We ran mBJ on Mg7MnO8 [P4/mmm] (+1% uniaxial strain along [110]) and found that its largest spin moment on one atom is 4.495 μB and its median energy of the optical transitions is 13.40 eV.